Simulation summary

Crystal & Space group & Case & Functional & Result \\
\hline
CaCo2Sn2 (100) & I4/mmm & 8.3 Å thick layer & PET-OMat-S (machine-learned potential) & specific surface energy 0.8 J m⁻² \\
CdZn6O7 & Imm2 & neutral oxygen-site vacancy (site 2 of 4), 28-atom supercell, elemental reference states & MACE-MPA-0+D3(BJ) (machine-learned potential) & ΔE_f 4.4 eV \\
Mo3MnGa2C2 (11-20) & P3m1 & 6.0 Å thick layer & r2SCAN meta-GGA & specific surface energy 2.2 J m⁻² \\
scheelite-type lithium scandium tetrafluoride (001) & - & 5.0 Å thick layer & r2SCAN meta-GGA & electron affinity 2.2 eV \\